When BaSr2Tl4O9 (R32) is calculated with r2SCAN (remark: doubtful), the harmonic mean of the directional hole effective masses is 1.432 m_e.